At the DFT (PBEsol) level, palladium vanadium oxide (PdV2O6) (space group P-1, No. 2) (on the lattice of CuV2O6) shows a calculated lowest direct bandgap of 0.965 eV.
According to DFT (PBEsol), tetragonal YNbO4 (space group I41/a) (remark: doubtful: the cell is unstable against strain in DFT) has a c11 of 255.4 GPa, a c12 of 130.6 GPa, a c13 of 68.14 GPa, a c33 of 214.6 GPa and a c44 of 34.34 GPa.
According to r2SCAN meta-GGA, La2Mn2O3Se2 (space group I4/mmm, No. 139) has an atomic volume of 18.0 Å³ per atom.
According to SevenNet-0 (machine-learned potential), cesium gold zinc telluride (CsAuZnTe2) (space group Cmme, No. 67) has a heat of formation of -0.63 eV/atom.
At the r2SCAN+SOC level, calcium ruthenium rhodium nitride (Ca2RuRhN2) (space group Pmmm, No. 47) shows an atomic volume of 15.8 Å³ per atom.
According to HSEsol, MgGeAsP (space group I212121, No. 24) has a calculated Eg of 1.89 eV.
According to r2SCAN meta-GGA, the Ta-W-Mo compound TaW2Mo3 (space group P4/mmm, No. 123) has a heat of formation of -0.10 eV/atom.
According to DFT (PBEsol), SiWO5 (space group C2/c, No. 15) has a heat of formation of -2.43 eV/atom.
According to r2SCAN meta-GGA, the Ti-Ru-Rh compound Ti3RuRh2 (space group P4/mmm, No. 123) has an atomic volume of 14.6 Å³ per atom.
According to AM05, Ba3Sc2ZrS9 (space group P-3m1) has a density of electronic states g(E) within roughly 0.4 eV on either side of the Fermi level of 0.572 states/eV per atom.
According to r2SCAN meta-GGA, MgZn5S2Se4 (space group Cm) has a reciprocal of the direction-averaged inverse hole effective mass of 0.407 m_e.
According to r2SCAN meta-GGA, Ga4BSb5 (space group I-4, No. 82) has a heat of formation of -0.08 eV/atom.
According to HSE06 hybrid DFT, the Pd-In-Bi compound PdInBi (space group P63mc, No. 186) has a softest optical mode frequency at q = 0 (negative if unstable) of 34.25 cm-1.
At the r2SCAN+D3(BJ) level, InGa5Se5S (space group Cm, No. 8) (at 3 GPa) (remark: without LO-TO splitting) shows a highest optical phonon frequency at Γ of 346 cm-1.
At the DFT (PBEsol) level, the Rh-Ni-Al compound RhNiAl2 (space group Cm, No. 8) shows a heat of formation of -0.75 eV/atom.
At the MS2 level, ScPdAs (space group F-43m) shows an atomic volume of 18.8 Å³ per atom.
According to r2SCAN+D4, Li2AgPSe2S2 (space group Fmm2) has a calculated Eg of 2.07 eV.
At the HSE06 hybrid DFT level, MoNi2Al (space group P4/mmm) (+4.5% shear strain between [110] and [001]) shows a density of electronic states g(E) within roughly 0.2 eV on either side of the Fermi level of 0.597 states/eV per atom, a Fermi-surface average of vF of 4.511 10⁵ m/s, an E(ε) − E(0) of 11.27 meV per atom and a shearing stress (τ) of 6.651 GPa.
When BaO (NaCl type, Fm-3m) at ambient pressure is measured, the smallest direct gap is 3.98 eV (single crystal, 2 K, direct gap at X point). At the M08-HX level, barium oxide (BaO) (space group P63/mmc, No. 194) (at 4 GPa) shows a calculated lowest direct bandgap of 5.006 eV.
At the PET-OMat-S (machine-learned potential) level, Nb4Co4Ga2BiSb (space group I-4, No. 82) shows a heat of formation of -0.27 eV/atom.
According to DFT (PBEsol), Heusler TiCo2Ga has a density of electronic states g(E) within roughly 0.2 eV on either side of the Fermi level of 0.479 states/eV per atom, a Fermi-surface average of vF of 2.775 10⁵ m/s, a spin polarization P close to the Fermi level of 64.67 % and a largest local spin magnetic moment μ_spin of 0.580 μ_B.
According to v2-sregTM, barium nickel palladium oxide (Ba2NiPdO6) (space group P3m1, No. 156) (remark: doubtful) has a reciprocal of the direction-averaged inverse hole effective mass of 2.211 m_e.
At the r2SCAN meta-GGA level, wurtzite-derived Mg2SbN3 (space group Cmc21) (-2.4% uniaxial strain along [001]) shows a longest N bond length in the first coordination shell of 2.159 Å and a mean strain normal to the load axis of 0.672 %.
According to DFT (PBEsol), CsNa2H3 (space group Immm) has a softest optical mode frequency at q = 0 (negative if unstable) of 78.62 cm-1, a ⟨ε∞⟩ of 3.330 and a directionally averaged long-wavelength refractive index of 1.825.